First-principles data

| compound | system | method | remark | ⁷¹Ga quadrupole coupling C_Q (eQV_zz/h) [MHz] | quadrupolar asymmetry |
|---|---|---|---|---|---|
| a-InGaZnO4 (low density, 5.53 g/cc) | Ga atom (neighbours O at 1.90, 1.93, 1.93 and 1.98 Å; H at 1.68 Å; nearest metal Zn at 3.03 Å; 1.68 Å from the defect) at an O vacancy holding one H (charge -1; as H on metal; the missing O was bonded to 2 In and 1 Ga; nearest metals In at 1.4 Å, In at 2.1 Å, Ga at 2.7 Å, Ga at 3.2 Å and Zn at 3.2 Å) | LAK on r²SCAN geometries | such values missed their lab check; a learned potential made the glass; it may ionize in a larger cell; metals trap two of the electrons, and in HSE06 such forms are almost never as stable as charge +1 | 12.9 | 0.12 |